At the PET-OMAD-S (machine-learned potential) level, TiVGe4 [C2/m] shows a bulk elastic modulus of 124 GPa.